DFT results

CuI in P3m1, #156, isolated sheet, 3 layers; PBE+D3(BJ); conduction band minimum below the vacuum level 3.00 eV [measured: CuI (F-43m): electron affinity 2.1 eV]